DFT results

Crystal & Space group & System & Theory & Remark & E$_{surf}$ [J/m^2] \\
\hline
Hf2Zr3B10 & P6/mmm & (10-15) surface & DFT-r2SCAN & - & 3.00 \\
CaIn2S4 & Cccm & (001) surface & DFT-r2SCAN & - & 0.37 \\
MoAs$_2$Te$_2$ & #160 & (11$\bar{2}$0) surface & r2SCAN+rVV10 & - & 0.84 \\
PbBi$_2$S$_4$ & #62 & (100) surface & DFT-r2SCAN & - & 0.22 \\
TlGaAlI3 & P21/m & (010) surface & r2SCAN+rVV10 & - & 0.24 \\
Ca$_3$Hf$_5$N$_8$ & #166 & (01$\bar{1}$2) surface & DFT-r2SCAN & - & 1.23 \\
Ag$_2$HgBr$_4$ & #65 & (001) surface & r2SCAN+rVV10 & - & 0.32 \\
RbTeO$_3$ & #15 & (31$\bar{2}$) surface & DFT-r2SCAN & - & 0.33 \\
CaGa$_2$N$_2$ & #187 & (11$\bar{2}$0) surface & DFT-r2SCAN & - & 1.39 \\
ZnSiS$_3$ & #136 & (201) surface & DFT-r2SCAN & perhaps lowered by a distortion & 0.31 \\
TlTe & #225 & (111) surface & r2SCAN+rVV10 & - & 0.44 \\
PbSnGe$_2$Te$_4$ & #8 & (100) surface & r2SCAN+rVV10 & - & 0.38 \\
Hf$_3$TiNi$_4$Ge$_4$ & #121 & (001) surface, spin-paired calculation & DFT-r2SCAN & may be polar & 2.26 \\
WRuB$_4$ & #187 & (10$\bar{1}$1) surface & DFT-r2SCAN & - & 2.98 \\
Ga$_4$Si$_3$P$_3$N$_{13}$ & #218 & (221) surface & DFT-r2SCAN & perhaps lowered by a distortion & 2.29 \\
ZnGa$_2$SnAs$_4$ & #121 & (102) surface & DFT-r2SCAN & - & 0.70 \\
Rb$_6$Cr$_7$Te$_{10}$ & #38 & (140) surface & DFT-r2SCAN & - & 0.18 \\
Ta$_4$Ga$_2$C & #227 & (111) surface & DFT-r2SCAN & - & 2.25 \\
CsVO$_3$ & #57 & (130) surface & DFT-r2SCAN & - & 0.25 \\
La2O2(CO3) & Cmcm & (110) surface & DFT-r2SCAN & - & 0.55 \\
Tl$_2$HfSi$_3$O$_9$ & #176 & (10$\bar{1}$0) surface & DFT-r2SCAN & - & 0.84 \\
MgMo$_2$N$_4$H$_2$ & #164 & (0001) surface & r2SCAN+rVV10 & - & 0.27 \\
ZrCr$_2$ & #141 & (112) surface & DFT-r2SCAN & - & 1.93 \\
layered hexagonal MgMoN$_2$ & - & (0001) surface & DFT-r2SCAN & may be polar & 3.79 \\